Computed values

According to LAK on r2SCAN geometries, an O atom (bonded to 2 In and 1 Zn; 2.55 Å from the defect) at interstitial H (charge -1; as H on metal; nearest metals Ga at 1.6 Å, In at 2.6 Å, Zn at 2.7 Å, In at 3.4 Å and Ga at 3.6 Å) in low-density amorphous structure of InGaZnO₄ at 4.75 grams per cubic centimetre (remark: such values missed their lab check; a learned potential made the glass; usually not the lowest form at this charge) has a quadrupole coupling C_Q of ¹⁷O of 5.38 MHz.